- ZrNi4Ga3 [R-3m]: r2SCAN unscreened free-electron (Drude) plasma energy 4.96 eV, lowest of the three principal unscreened plasma energies 4.45 eV, energy of the lowest plasmon mode 14.86 eV, negative of the ratio of the real to the imaginary part of the permittivity at 633 nm 0.19, percentage of solar radiation absorbed by an opaque slab 37 %, daylight transmittance of a 10 nm film 31 %
- Y3Bi2Te [Immm]: r²SCAN+rVV10 unscreened free-electron (Drude) plasma energy 3.81 eV, lowest of the three principal unscreened plasma energies 3.75 eV, energy of the lowest plasmon mode 1.02 eV, transparency bandwidth above the plasmon resonance 0.01 eV, percentage of solar radiation absorbed by an opaque slab 62 %, daylight transmittance of a 10 nm film 39 %
- YCoCuSi2 [I-4m2]: r2SCAN unscreened free-electron (Drude) plasma energy 4.52 eV, lowest of the three principal unscreened plasma energies 4.26 eV, energy of the lowest plasmon mode 16.67 eV, negative of the ratio of the real to the imaginary part of the permittivity at 633 nm 0.14, percentage of solar radiation absorbed by an opaque slab 47 %, daylight transmittance of a 10 nm film 33 %
- CaAu6In5 [C2/m]: r2SCAN unscreened free-electron (Drude) plasma energy 5.33 eV, lowest of the three principal unscreened plasma energies 3.93 eV, energy of the lowest plasmon mode 10.81 eV, negative of the ratio of the real to the imaginary part of the permittivity at 633 nm 1.1, percentage of solar radiation absorbed by an opaque slab 23 %, daylight transmittance of a 10 nm film 23 %
- HfNbMn [I4mm]: r2SCAN unscreened free-electron (Drude) plasma energy 4.98 eV, lowest of the three principal unscreened plasma energies 3.96 eV, energy of the lowest plasmon mode 10.28 eV, percentage of solar radiation absorbed by an opaque slab 40 %, daylight transmittance of a 10 nm film 13 %, hyperbolic bandwidth 0.00 eV
- Y8CuSe7 [Fm-3m]: r2SCAN unscreened free-electron (Drude) plasma energy 3.48 eV, energy of the lowest plasmon mode 15.10 eV, negative of the ratio of the real to the imaginary part of the permittivity at 633 nm 0.60, percentage of solar radiation absorbed by an opaque slab 50 %, daylight transmittance of a 10 nm film 66 %, mean imaginary part of the interband dielectric function from 800 to 2500 nm 23
- Zr5Pt [Cmmm]: r2SCAN unscreened free-electron (Drude) plasma energy 3.70 eV, lowest of the three principal unscreened plasma energies 2.97 eV, energy of the lowest plasmon mode 15.44 eV, negative of the ratio of the real to the imaginary part of the permittivity at 633 nm 0.30, percentage of solar radiation absorbed by an opaque slab 35 %, daylight transmittance of a 10 nm film 23 %
- Rh4Zn3As [P4/mmm]: r2SCAN unscreened free-electron (Drude) plasma energy 4.16 eV, lowest of the three principal unscreened plasma energies 3.95 eV, energy of the lowest plasmon mode 19.28 eV, percentage of solar radiation absorbed by an opaque slab 45 %, daylight transmittance of a 10 nm film 21 %, hyperbolic bandwidth 0.00 eV
- Ni6RuPt [P4/mmm]: r2SCAN unscreened free-electron (Drude) plasma energy 5.73 eV, negative of the ratio of the real to the imaginary part of the permittivity at 633 nm 0.41, percentage of solar radiation absorbed by an opaque slab 29 %, daylight transmittance of a 10 nm film 15 %, hyperbolic bandwidth 0.00 eV, mean imaginary part of the interband dielectric function from 800 to 2500 nm 47
- Ti8N5 [P-4m2]: r2SCAN unscreened free-electron (Drude) plasma energy 2.84 eV, energy of the lowest plasmon mode 14.74 eV, negative of the ratio of the real to the imaginary part of the permittivity at 633 nm 0.24, percentage of solar radiation absorbed by an opaque slab 41 %, daylight transmittance of a 10 nm film 27 %, hyperbolic bandwidth 0.00 eV
- Y2Mg3Al2 [Cmmm]: r2SCAN unscreened free-electron (Drude) plasma energy 3.53 eV, lowest of the three principal unscreened plasma energies 2.57 eV, energy of the lowest plasmon mode 13.00 eV, negative of the ratio of the real to the imaginary part of the permittivity at 633 nm 0.57, percentage of solar radiation absorbed by an opaque slab 33 %, daylight transmittance of a 10 nm film 24 %
- Rh6Ir2Pt [C2/m]: r2SCAN unscreened free-electron (Drude) plasma energy 7.66 eV, lowest of the three principal unscreened plasma energies 7.49 eV, energy of the lowest plasmon mode 8.82 eV, negative of the ratio of the real to the imaginary part of the permittivity at 633 nm 1.1, percentage of solar radiation absorbed by an opaque slab 17 %, daylight transmittance of a 10 nm film 10 %
- Zr2Sb [C2/m]: r2SCAN unscreened free-electron (Drude) plasma energy 3.73 eV, lowest of the three principal unscreened plasma energies 2.25 eV, energy of the lowest plasmon mode 17.01 eV, percentage of solar radiation absorbed by an opaque slab 45 %, daylight transmittance of a 10 nm film 23 %, hyperbolic bandwidth 0.00 eV
- ScHfNi2 [Fm-3m]: r2SCAN unscreened free-electron (Drude) plasma energy 5.93 eV, energy of the lowest plasmon mode 13.78 eV, percentage of solar radiation absorbed by an opaque slab 43 %, daylight transmittance of a 10 nm film 39 %, mean imaginary part of the interband dielectric function from 800 to 2500 nm 14
- Sr2NiCu3 [Fmmm]: r2SCAN unscreened free-electron (Drude) plasma energy 4.08 eV, lowest of the three principal unscreened plasma energies 3.67 eV, energy of the lowest plasmon mode 7.12 eV, negative of the ratio of the real to the imaginary part of the permittivity at 633 nm 0.17, percentage of solar radiation absorbed by an opaque slab 44 %, daylight transmittance of a 10 nm film 32 %
- HfPd2Zn [Pmmn]: r2SCAN unscreened free-electron (Drude) plasma energy 4.47 eV, lowest of the three principal unscreened plasma energies 4.17 eV, energy of the lowest plasmon mode 11.72 eV, percentage of solar radiation absorbed by an opaque slab 45 %, daylight transmittance of a 10 nm film 25 %, hyperbolic bandwidth 0.00 eV
- NiPtBi4 [P21/c]: r²SCAN+rVV10 unscreened free-electron (Drude) plasma energy 3.33 eV, lowest of the three principal unscreened plasma energies 3.25 eV, energy of the lowest plasmon mode 15.27 eV, negative of the ratio of the real to the imaginary part of the permittivity at 633 nm 0.32, percentage of solar radiation absorbed by an opaque slab 32 %, daylight transmittance of a 10 nm film 14 %
- Mg2Pd2Zn [Immm]: r2SCAN unscreened free-electron (Drude) plasma energy 6.83 eV, lowest of the three principal unscreened plasma energies 5.37 eV, energy of the lowest plasmon mode 8.73 eV, negative of the ratio of the real to the imaginary part of the permittivity at 633 nm 0.73, percentage of solar radiation absorbed by an opaque slab 29 %, daylight transmittance of a 10 nm film 39 %
- K3Pd3P2 [R-3m]: r2SCAN unscreened free-electron (Drude) plasma energy 2.00 eV, lowest of the three principal unscreened plasma energies 1.90 eV, percentage of solar radiation absorbed by an opaque slab 63 %, daylight transmittance of a 10 nm film 70 %, hyperbolic bandwidth 0.00 eV, mean imaginary part of the interband dielectric function from 800 to 2500 nm 15
- La6SbAs2S3 [C2/m]: r²SCAN+rVV10 unscreened free-electron (Drude) plasma energy 3.56 eV, lowest of the three principal unscreened plasma energies 3.34 eV, energy of the lowest plasmon mode 1.42 eV, transparency bandwidth above the plasmon resonance 0.30 eV, percentage of solar radiation absorbed by an opaque slab 60 %, daylight transmittance of a 10 nm film 59 %
- CaCuAgGa2 [I-4m2]: r2SCAN unscreened free-electron (Drude) plasma energy 6.64 eV, lowest of the three principal unscreened plasma energies 6.36 eV, energy of the lowest plasmon mode 12.38 eV, negative of the ratio of the real to the imaginary part of the permittivity at 633 nm 1.2, percentage of solar radiation absorbed by an opaque slab 28 %, daylight transmittance of a 10 nm film 39 %
- Ti4Nb2In2C [I4/mmm]: r2SCAN unscreened free-electron (Drude) plasma energy 2.80 eV, lowest of the three principal unscreened plasma energies 2.34 eV, energy of the lowest plasmon mode 14.91 eV, percentage of solar radiation absorbed by an opaque slab 45 %, daylight transmittance of a 10 nm film 21 %, hyperbolic bandwidth 0.00 eV
- Mg4RhPdGe2 [P-6m2]: r2SCAN unscreened free-electron (Drude) plasma energy 4.76 eV, lowest of the three principal unscreened plasma energies 0.89 eV, energy of the lowest plasmon mode 14.66 eV, negative of the ratio of the real to the imaginary part of the permittivity at 633 nm 0.03, percentage of solar radiation absorbed by an opaque slab 44 %, daylight transmittance of a 10 nm film 29 %
- Mg3Pd2Au2 [C2/m]: r2SCAN unscreened free-electron (Drude) plasma energy 6.68 eV, lowest of the three principal unscreened plasma energies 6.59 eV, negative of the ratio of the real to the imaginary part of the permittivity at 633 nm 1.1, percentage of solar radiation absorbed by an opaque slab 27 %, daylight transmittance of a 10 nm film 38 %, hyperbolic bandwidth 0.00 eV